DFT results

When Cs$_3$RbRhO$_4$ [Cm] is calculated with M06-SX (remark: doubtful: it includes the strain energy of another functional's geometry), the energy of mixing from Cs4RhO4 and Rb4RhO4 in the C2/m structure is 3.326 meV/atom.